Task: estimate the HSE06 on r²SCAN geometries result for a Zn atom (bonded to 4 O at 1.93 to 2.04 Å) (the lower in coupling of 2 such) in amorphous In-Zn-O with In:Zn = 1:3 (defect-free quenched configuration #4) (remark: such values missed their lab check; a learned potential made the glass).
Answer: ⁶⁷Zn C_Q 19.7 MHz

Task: estimate the HSE06 hybrid DFT result for the O vacancy in monoclinic HfO₂ (charge -2, spin 1, on the O site with 4 Hf at a mean 2.20 Å, about C1 symmetry, nucleus: Hf with 6 O at 2.06 to 2.28 Å, 3.86 Å from the atom with the most spin) (remark: hardly checked against measurements for such a metal; the ground state is unsure; the orbital term is left out, and may be large; the isotropic part lacks core polarization).
Answer: isotropic hyperfine coupling constant of ¹⁷⁷Hf 22.4 MHz and b(¹⁷⁷Hf) in A∥ = a + 2b 2.51 MHz

Task: estimate the ωB97X-D3(BJ) result for gaseous Mo(PF3)3⁻ (doublet, anion of: tris(trifluorophosphine)molybdenum).
Answer: Hirshfeld partial charge on molybdenum 0.00 e, least positive Hirshfeld charge on one trifluorophosphine ligand -0.35 e, most positive Hirshfeld charge on one trifluorophosphine ligand -0.32 e, spin population (Hirshfeld) of the molybdenum atom 0.72, lowest Hirshfeld spin population on one trifluorophosphine ligand 0.05 and highest Hirshfeld spin population on one trifluorophosphine ligand 0.18

Q: What does ωB97M-V/SMD//B3LYP-D4 with no outer waters give for CH₂O₂ dissolved in water (singlet, protonated at carboxyl O; ligand, in any protonation state: formate)?
A: The energy of the highest occupied molecular orbital is -11.050 eV, the lowest virtual orbital energy εL (possibly a diffuse state) is 1.097 eV, the solvation free energy (continuum model) is -24.7 kJ mol⁻¹ and the dipole moment is 2.46 D.